DFT results

[rev-vdW-DF2] Te2Se (P63mc): ρ_calc = 6.17 g/cm3, energy relative to competing phases = 45 meV/atom
[r²SCAN+D4] BiZr4Te3 (P-6m2), (20-23) surface plane: surface energy per unit area = 0.89 J m-2
[r2SCAN] Fe4Al3Si (I4/mmm): largest local moment = 1.80 μ_B, J_s = 0.00 T, absolute DOS spin polarization at E_F = 0.00 %, energy by which FM order is favored over the best competing order = -37 meV per magnetic atom
[r2SCAN] Fe7PtSe16 (R-3), (3-1-21) surface: surface energy per unit area = 0.63 J m-2